First-principles data

Formula	Space group	System	Functional	Remark	Result
BaAuInGe2	I-4m2, no. 119	-	PBEsol	-	formation energy -0.5 eV/atom
ScInW2O8	P-3m1, no. 164	-	LDA	-	mean electronic relative permittivity 3.628; long-wavelength refractive index (mean over directions) 1.905; birefringence (extraordinary less ordinary index) -0.082
HfRu2Si2	I4/mmm, no. 139	-	PBEsol	-	density of states within about 0.2 eV of the Fermi level 0.363 states/eV per atom; shear modulus (Hill average) 83.48 GPa; Young's modulus (Hill average) 221.2 GPa; elastic constant C11 313.1 GPa; elastic constant C12 166.7 GPa; elastic constant C13 148.4 GPa
TaWV2C4	P2/m, no. 10	-	PET-OMat-S (machine-learned potential)	-	lowest optical phonon at the zone centre (negative if imaginary) -148.3 cm⁻¹
Zn2SiGePAs3	P1, no. 1	-	PBEsol	-	longitudinal speed of sound in a polycrystal 5.309 km/s; transverse speed of sound in a polycrystal 3.055 km/s; elastic Debye temperature 365.4 K
Ba2HfTiRh2As4	C222, no. 21	-	PBEsol	-	formation energy -1.0 eV/atom
Ta2NbV3AsP5	Cm, no. 8	-	SevenNet-0 (machine-learned potential)	-	bulk modulus 164 GPa
B19 MoIr	Pmma, no. 51	-3% [001] uniaxial strain	MACE-MPA-0 (machine-learned potential)	-	lowest optical phonon at the zone centre (negative if imaginary) 104.1 cm⁻¹
Mg2PdSi2	P4/mbm, no. 127	-	HSE06	-	volume 17 Å³/atom
BaSe3	P-421m, no. 113	using the BaTe3 cell parameters	PBEsol	without LO-TO splitting	highest zone-center phonon frequency 233 cm-1
half-Heusler TiIrAs	F-43m	-	PBEsol on HSE06 bands + spin-orbit coupling	-	hole mobility at 300 K (mean over directions) 161.2 cm²/(V s); hole mobility at 300 K (in the strained plane, on average) 161.2 cm²/(V s); hole mobility at 300 K (normal to the strained plane) 161.2 cm²/(V s)
MnNiIrPt	Pmmm, no. 47	-	r²SCAN+rVV10	-	volume 13 Å³/atom
ordered Cd0.2Mg0.8O	I-4m2, no. 119	-	MACE-MPA-0 (machine-learned potential)	-	formation energy -2.4 eV/atom
ZrMo2O8	Pmn21	-1% uniaxial strain along [010]	r2SCAN	-	static dielectric constant 12
ScGaAl2N4	P3m1	-1% uniaxial strain along [0001]	r²SCAN+D3(BJ)-ATM	-	energy relative to the unstrained cell 0.936 meV/atom; uniaxial stress, positive in tension -2.561 GPa
WMo5C6	P-6m2, no. 187	-	SevenNet-l3i5 (machine-learned potential)	-	elastic constant C44 149.0 GPa; Poisson's ratio (Hill average) 0.314; longitudinal speed of sound in a polycrystal 7.813 km/s; transverse speed of sound in a polycrystal 4.071 km/s; elastic Debye temperature 619.1 K
Cs2K2AuCl3	P4/mmm, no. 123	-	LDA	-	mean electron effective mass 0.66 m_e
HfPd	Pmma, no. 51	-	r²SCAN+SOC	-	density of states within about 0.2 eV of the Fermi level 0.733 states/eV per atom; mean Fermi velocity 4.112 10⁵ m/s
InAl3PSb3	R3m, no. 160	-3% [11-20] uniaxial strain	LDA	-	energy relative to the unstrained cell 6.893 meV/atom; uniaxial stress, positive in tension -2.686 GPa
Ba2CdGa2O6	C2/m	-	r2SCAN	-	density 5.825 g/cm³; mean distance to the nearest neighbour 1.986 Å; lattice constant a 10.27 Å; lattice constant b 5.964 Å; lattice constant c 6.452 Å; β of the conventional cell 116.1 °
Sc3LiIn3Si2	P-62m	-	PBEsol	-	density of states within about 0.2 eV of the Fermi level 0.481 states/eV per atom; shear modulus (Hill average) 27.50 GPa; Young's modulus (Hill average) 73.73 GPa; elastic constant C11 124.7 GPa; elastic constant C12 39.44 GPa; elastic constant C13 74.69 GPa
ZrNiAuAl	P-3m1, no. 164	-	PBEsol+DMFT	-	largest lasting moment of a d shell in the paramagnet 0.051 μB; largest instantaneous moment of a d shell 1.025 μB; mass enhancement of the quasiparticles 1.097
Li4NCl	R-3m, no. 166	biaxially strained by -0.5% in the (0001) plane	LDA	-	energy relative to the unstrained cell 0.297 meV/atom; mean in-plane stress, positive in tension -0.650 GPa
3R-TaSe2	R3m, no. 160	-	HSE06+D3(BJ)	without LO-TO splitting	highest zone-center phonon frequency 268 cm-1